* Sn5MgTe6 [C2/m, no. 12]: rSCAN calculated band gap 0.3 eV
* Ta4CN(010) [C2/m, no. 12], 9.3 Å slab: r2SCAN+D3(BJ) surface energy σ 3.8 J/m²
* HfSn3S5Se3 [Cm], Br substituting for Se (site 2 of 3), 1 in 6: DFT-PBEsol substitution energy -0.7 eV
* Ti2Pd3Te8Se2 [P3m1], neutral Te vacancy (site 8 of 8), 45-atom cell, from the pure elements: rVV10 defect formation enthalpy ΔH_f 1.5 eV
* NbCoTe2 [P3m1]: PET-OMat-S+D3(BJ) (machine-learned potential) modulus of rigidity (Hill average) 29.62 GPa, aggregate Young's modulus Y (VRH) 77.22 GPa, second-order elastic constant C11 159.3 GPa, second-order elastic constant C12 78.89 GPa, second-order elastic constant C13 18.71 GPa, second-order elastic constant C33 88.63 GPa
* CuAu-I-type Ga2AsSb: DFT-r2SCAN a-axis length 4.177 Å, c-axis length 5.901 Å
* Fe3Ni4Ga [I4/mmm], neutral Ni-on-Ga antisite, 32-atom cell: DFT-PBEsol D(E) averaged from about 0.4 eV below to about 0.4 eV above E_F 0.846 states/eV per atom, spin polarisation in the vicinity of the Fermi level -45.99 %, net μ_spin per cell 38.92 μB, largest on-site spin moment 2.561 μB
* CrCs2F6(110) [Fm-3m, no. 225], 9.4 Å slab: DFT-HSE06 largest on-site spin moment 1.938 μB
* CdFr2Se2 [Ibam, no. 72]: DFT-HSE06 calculated largest E_g near the Fermi energy 2.425 eV, calculated energy gap between occupied and unoccupied states 2.425 eV
* iridium monoboride(100) [P4/nmm, no. 129], 8.5 Å slab: DFT-r2SCAN (remark: doubtful) D(E) averaged from about 0.2 eV below to about 0.2 eV above E_F 0.428 states/eV per atom
* AlAgLiSrSe4 [C2, no. 5]: DFT-PBEsol D(E) averaged from about 0.4 eV below to about 0.4 eV above E_F 0.332 states/eV per atom, ΔH_mix relative to SrAg2AlSe4 (I222) and SrLi2AlSe4 (I222) -18.21 meV/atom
* AgAuZr4(110) [P4/mmm, no. 123], 9.2 Å slab: r2SCAN+D3(BJ) D(E) averaged from about 0.2 eV below to about 0.2 eV above E_F 1.329 states/eV per atom
* Zn2AuLaSi(010) [Imm2, no. 44], 12.7 Å slab: DFT-PBEsol surface energy σ 1.3 J/m²
* Ruddlesden-Popper dibarium stannate(100) [I4/mmm, no. 139], 6.2 Å slab: DFT-HSE06 calculated band gap 3.1 eV
* Zn2HfSc [P4/mmm, no. 123], neutral Sc antisite on the Zn site, cell size N_atoms = 32: DFT-r2SCAN D(E) averaged from about 0.4 eV below to about 0.4 eV above E_F 0.804 states/eV per atom
* ZrScN2 [P4/mmm, no. 123], Sb replacing Sc, 1 out of 8: DFT-r2SCAN D(E) averaged from about 0.4 eV below to about 0.4 eV above E_F 0.220 states/eV per atom
* Au8Co [I4/mmm, no. 139]: EAM (force field) (remark: not the ground state) modulus of rigidity (Hill average) 33.30 GPa, aggregate Young's modulus Y (VRH) 93.89 GPa, second-order elastic constant C11 228.1 GPa, second-order elastic constant C12 130.5 GPa, second-order elastic constant C13 161.8 GPa, second-order elastic constant C33 198.8 GPa
* InFe2Hf3 [P4/mmm, no. 123], neutral Hf interstitial, 24-site supercell, all Δμ = 0 relative to the elemental phases: DFT (LDA) (remark: doubtful: it includes the strain energy of another functional's geometry) defect formation enthalpy ΔH_f 5.7 eV
* SnSi4C [Cm], neutral Sn vacancy (next to 4 Si), 36-atom cell: DFT-r2SCAN D(E) averaged from about 0.4 eV below to about 0.4 eV above E_F 0.205 states/eV per atom
* Zn5Rh6B(001) [Immm, no. 71], 18.4 Å slab: r2SCAN+SOC surface energy σ 1.7 J/m²
* NiCoHf2Si2 [R3m, no. 160], Sb replacing Si (next to 3 Co and 1 Ni), 1 out of 8: DFT-PBEsol D(E) averaged from about 0.4 eV below to about 0.4 eV above E_F 0.971 states/eV per atom, net μ_spin per cell 0.003 μB, largest on-site spin moment 0.000 μB
* GeGaSbSe [P3m1, no. 156], atomically thin sheet, number of layers: 1: optB86b-vdW electron effective mass 0.15 m_0
* Cs2HfBr2Cl3I [Fmm2]: DFT-HSE06 V/N 38 Å³/atom
* NbTaCuSb3 [I212121, no. 24]: DFT-r2SCAN formation energy per atom -0.1 eV atom⁻¹
* Bi3Sc5O4S8 [Imm2, no. 44]: DFT (LDA) (remark: doubtful: it includes the strain energy of another functional's geometry) formation energy per atom -2.0 eV atom⁻¹
* In2Al2PAsSb2 [Amm2, no. 38]: r2SCAN+rVV10 hole conductivity effective mass (directional harmonic mean) 0.145 m_0
* In4AgAu(101) [P4/mmm, no. 123], 11.3 Å slab: r2SCAN+SOC surface energy σ 0.7 J/m²
* Sn2Si3 [Cm, no. 8]: DFT-r2SCAN a-axis length 13.83 Å, b-axis lattice constant 4.142 Å, c-axis length 10.22 Å
* Zn2Si2PSbAs2 [C2]: DFT-r2SCAN hole conductivity effective mass (directional harmonic mean) 0.187 m_0
* AsP2S6 [P-31m]: r2SCAN+rVV10 D(E) averaged from about 0.4 eV below to about 0.4 eV above E_F 0.332 states/eV per atom, ΔH_mix relative to AsS2 (P-3m1) and PS2 (P-3m1) -16.68 meV/atom
* MgTi2C [R3m], (11-20) surface, 9.2 Å film: v2-sregTM D(E) averaged from about 0.2 eV below to about 0.2 eV above E_F 0.803 states/eV per atom
* gadolinium(III) hydride [P-3c1, no. 165], neutral Li at an interstitial site, cell size N_atoms = 24: WC D(E) averaged from about 0.4 eV below to about 0.4 eV above E_F 0.337 states/eV per atom, net μ_spin per cell 41.79 μB, largest on-site spin moment 6.931 μB